compound  case  method  remark  net Mo gain per ALD cycle at a substrate temperature of 100 °C [atoms/nm²]  net Mo gain per ALD cycle at a substrate temperature of 200 °C [atoms/nm²]  net Mo gain per ALD cycle at a substrate temperature of 300 °C [atoms/nm²]
thermal ALD of Mo on Mo(110) using Mo(CH<sub>2</sub>CHCH<sub>2</sub>)<sub>4</sub> and O<sub>2</sub>  doses: 10 Pa for 2 s then 100 Pa for 10 s, with 5 s purges  a mean-field microkinetic model on optB88-vdW//rev-vdW-DF2 (worse than guessing on published processes)  this model missed its lab check; the precursor already loosens a ligand as it lands; the model has no sink for the precursor's carbon, so any that stays limits growth; saturation is unsure, as dense layers rebuild the surface; no growth of Mo, with solid MoO2 favoured; that may be false, as this functional puts deposition too far uphill  0.00  0.00  0.00